Within r²SCAN, the point defect Cr_i in m-hafnia is found to have a Q_Bader(Cr), q = -2 of 0.38 e.

Within RPBE at r²SCAN's lattice, the H_i-V_O complex in sinoite (disilicon dinitride oxide) (charge +1, Cs symmetry, local vibrational mode: the highest of 2) (remark: the H fills the vacancy; rough, as the stretch pulls hard on its neighbours) is found to have a harmonic vibrational wavenumber of 1591 1/cm.

Within transition-state theory on r²SCAN+rVV10 (no better than guessing on published processes), the initial uptake of bis(cyclopentadienyl)cobalt with no inhibitor on W(110) (clean) vs. a-SiO2 (4.1 OH nm⁻²) (precursor partial pressure 10 Pa) (remark: this method missed its lab check on sticking probabilities; first steps on ideal surfaces, not a film's selectivity; one patch of a glass that a learned potential made; the slab has a lower form; this approach missed its lab check on selectivity; uptake on W(110) may be too high) is found to have a log10 of the uptake selectivity for W(110) over SiO2 (ratio of rates) at 150 °C of 5.8, a log10 of the uptake selectivity for W(110) over SiO2 (ratio of rates) at 250 °C of 5.3 and a log10 of the uptake selectivity for W(110) over SiO2 (ratio of rates) at 350 °C of 5.2.

Within rev-vdW-DF2//r²SCAN+rVV10, the etch reaction YF3(s) + 3 Hacac(g) → Y(acac)3(g) + 3 HF(g) of bulk crystalline YF3 (Pnma) (remark: only r2SCAN+rVV10 has a lab check's verdict) is found to have a ΔE_rxn per atom removed (overall reaction) of 3.00 eV.

Within transition-state theory with Eckart tunneling on ωB97M-V//ωB97X-D3(BJ), the gas-phase conversion of ZrF4 to Zr(NH2NH)F3 via protonolysis by N2H4 with release of HF (remark: this method missed its lab check on rates) is found to have a log10 of the high-pressure-limit rate constant (cm³ molecule⁻¹ s⁻¹) at 100 °C of -18.9, a log10 of the high-pressure-limit rate constant (cm³ molecule⁻¹ s⁻¹) at 200 °C of -17.8, a log10 of the high-pressure-limit rate constant (cm³ molecule⁻¹ s⁻¹) at 300 °C of -17.0 and a log10 of the high-pressure-limit rate constant (cm³ molecule⁻¹ s⁻¹) at 400 °C of -16.4.

O* on Ru(0001) with 5.0 pre-adsorbed O* per nm² (1.59 nm² surface supercell) was studied in r²SCAN+rVV10//rev-vdW-DF2 (remark: the same calculation in rev-vdW-DF2 missed its lab check on clean surfaces; the clean surface's cell may differ in width), where its change in adsorption energy relative to the clean surface (positive = weaker binding) equals 0.58 eV.

The point defect Mo_Pb in rhombohedral PZT 50/50 (R3m) (Wyckoff 3a site, 9-fold coordinated by O, mean neighbour distance 2.77 Å) was studied in r²SCAN (remark: a lower state may be missing; the spin is unsure), where its number of unpaired electrons per defect of charge -3 equals 1, its number of unpaired electrons per defect of charge -4 equals 0.0, its m_loc(Mo), q = +3, PAW-sphere projection equals 0.86 μ_B, its m_loc(Mo), q = +2, PAW-sphere projection equals 1.69 μ_B, its m_loc(Mo), q = +1, PAW-sphere projection equals 2.49 μ_B and its m_loc(Mo), q = -1, PAW-sphere projection equals 2.51 μ_B.

An O atom (bonded to 2 Ga and 1 Zn; to 1 In, 1 Ga and 2 Zn without the defect; 1.58 Å from the defect) at an O vacancy (charge +2; the missing O was bonded to 2 Ga and 1 Zn; nearest metals Ga at 1.7 Å, Zn at 1.9 Å, Ga at 1.9 Å, Zn at 3.3 Å and In at 3.3 Å) in a-In–Ga–Zn–O with cation ratio In:Ga:Zn = 1:1:2 was studied in r²SCAN (remark: not checked against measurements; a learned potential made the glass; the structure isn't a minimum in HSE06; includes a lasting rearrangement of the glass; without the cell's charged background, about 0.2 eV higher per unit of positive charge; with the core hole its sign may differ), where its O 1s binding energy shift without final-state effects, relative to the O average in the defect-free film equals 0.26 eV and its initial-state O 1s core-level binding energy shift relative to the same atom in the defect-free structure equals 0.00 eV.

The reaction aniline → C6H6N* + H* (by C-H scission) on bare C54-TiSi2(001) slab (lateral cell area 1.57 nm², under 10 Pa of gas) was studied in transition-state theory on r²SCAN+rVV10 (remark: this method missed its lab check on sticking probabilities; includes a rearrangement of the surface; the slab has a lower form; with estimated vibrations), where its log₁₀ of the Arrhenius prefactor for the surface reaction starting from the adsorbed state, in s⁻¹, at 250 °C equals 12.6 and its decadic logarithm of the rate coefficient in s⁻¹ for reaction out of the adsorbed state at 250 °C equals 1.0.

Within LAK on r²SCAN geometries, a Ga atom (neighbours O at 1.89, 1.93, 1.94 and 1.99 Å; H at 1.62 Å; nearest metal Ga at 2.78 Å; 1.62 Å from the defect) at an O vacancy holding one H (charge 0; as H on metal; the missing O was bonded to 3 Ga; nearest metals Ga at 1.8 Å, Ga at 2.0 Å, Ga at 2.2 Å, Ga at 3.2 Å and Ga at 3.3 Å) in Ga2O3 in the amorphous phase (remark: not checked against measurements; a learned potential made the glass; the isotropic part lacks core polarization; this form is never the stable one in HSE06) is found to have a ⁶⁹Ga isotropic hyperfine coupling constant of 439 MHz, a smallest-magnitude ⁶⁹Ga A-tensor principal value of 423 MHz, a principal ⁶⁹Ga HFCC (middle in magnitude) of 423 MHz and a largest-magnitude principal value of the ⁶⁹Ga hyperfine tensor of 472 MHz.

Within rev-vdW-DF2, CCHCHCC(C)O on Ir(111) is found to have a net QTAIM charge on the adsorbate of -0.79 e, a work-function difference between the surface with and without the adsorbate, one adsorbate per 1.03 nm² of -0.11 eV and a top harmonic vibrational frequency of the adsorbed species of 3101 1/cm.

The etch step Br2(g) → Br (on 1 In and 1 Zn) + Br (on 1 O) (Br2 breaking its Br-Br bond) on InGaZnO4 (amorphous, clean surface) (1.16 nm² supercell) was studied in transition-state theory on RPBE//r²SCAN+rVV10 (remark: not checked against measurements; a lower path may exist; one patch of a glass that a learned potential made), where its log10 of the rate constant of crossing the barrier in s⁻¹ (from an intermediate, 25 °C) equals 4.3, its log10 of the rate constant of crossing the barrier in s⁻¹ (from an intermediate, 250 °C) equals 7.8 and its log10 of the rate constant of crossing the barrier in s⁻¹ (from an intermediate, 600 °C) equals 9.6.

Within r²SCAN+rVV10//rev-vdW-DF2, the reaction 2 Ni(CH2CHCH2)Cp(g) + 1/2 Si2Cl6(g) + 11/10 H2(g) → Ni2Si(s) + 16/5 CpH(g) + 3 HCl(g) (remark: this method missed its lab check, putting depositions too far uphill) is found to have a ZPE-uncorrected reaction energy (electronic energies only) of 0.50 eV, a free energy change of the reaction at 200 °C, 1 bar of each gas of -1.41 eV, a free energy change of the reaction at 300 °C, 1 bar of each gas of -1.78 eV and a free energy change of the reaction at 400 °C, 1 bar of each gas of -2.14 eV.

Within r²SCAN, H interstitial in an amorphous In-Ga mixed oxide (In:Ga = 1:2 by moles of metal) (+1 charge, hydroxyl H on an O linked to Ga at 1.87, 1.96 Å, next O at 2.17 Å from H) (remark: a learned potential made the glass; this method's wavenumbers just missed their lab check) is found to have a harmonic O-H stretching frequency of 3572 1/cm, an O-H bond length of 0.976 Å and a Bader charge of the hydrogen atom of 0.64 e.

Within r²SCAN+rVV10, the reaction Si-O + HCl → Si-Cl + H-O of one molecule with one Si-O bond in hybrid organosilica glass (SiCOH) with CH2 substituted for one in four bridging oxygens (simulation cell Si32C16O48H32) (at the TS for cleavage of one typical Si–O bond (length 1.62 Å, Si–O–Si angle 144°, Si center bound to 4 O, departing O to 2 Si)) (remark: the glass is a bond-switching model; the attacked bond doesn't fully break) is found to have a net atomic charge on the attacked Si (Bader) of 3.19 e, a partial charge (Bader) on the leaving O of -1.48 e, a Bader charge on the Cl atom of the molecule of -0.76 e and a q_Bader(transferred H) of 0.64 e.

Within DD-PBE0, hydrogen interstitial defect in amorphous In-Ga-Zn oxide of metal composition In:Ga:Zn = 4:1:1 (remark: a learned potential made the glass; not checked against measurements; some of its traps are shallow in r2SCAN, and may ionise in a larger cell) is found to have a between-site standard deviation of EOH − E_hydride (charge state -1, OH adjacent to two trapped electrons) of 0.44 eV.